{"formula": "K2SiO2(NH2)2", "sg": "P2_1/c, #14", "xc": "r2SCAN meta-GGA", "rms displacement at 298 K (O, a) [Å]": 0.144, "rms displacement at 298 K (O, b) [Å]": 0.123, "rms displacement at 298 K (O, c) [Å]": 0.133, "rms displacement at 298 K (N, a) [Å]": 0.135, "rms displacement at 298 K (N, b) [Å]": 0.135, "rms displacement at 298 K (N, c) [Å]": 0.123}